When a F_Cl center (2-fold site) in RbCl3 (R-3m) (2.08% F substitution) is calculated with DFT (r2SCAN), the cell length a is 5.393 angstrom, the lattice constant c is 20.85 angstrom, the mean dopant-site bond length (CN = 2) is 2.029 angstrom and the atomic volume change ΔΩ/Ω0 is -0.486 %.
We ran DFT (r2SCAN) on a Li_Ti center in C54 titanium disilicide (Fddd) (12.5% Li substitution) and found that its cell length a is 4.753 angstrom, its length of lattice vector b is 8.250 angstrom, its lattice constant c is 8.572 angstrom, its mean dopant-site bond length (CN = 10) is 2.709 angstrom and its atomic volume change ΔΩ/Ω0 is 0.292 %.
When a Zr_Nb center (site 2 of 2) in Ti3Nb2Al2C3 (R3m) (16.7% Zr substitution) is calculated with DFT (r2SCAN), the cell length a is 3.100 angstrom, the lattice constant c is 48.91 angstrom, the mean dopant-site bond length (CN = 3) is 2.289 angstrom and the atomic volume change ΔΩ/Ω0 is 1.300 %.
When Ca substituting for Mg (site 1 of 3) in MgTe (R3m) (1 in 21) is calculated with hybrid DFT (HSE06), the cell length a is 4.597 angstrom, the lattice constant c is 33.66 angstrom, the mean dopant-site bond length (CN = 4) is 3.023 angstrom and the atomic volume change ΔΩ/Ω0 is 1.355 %.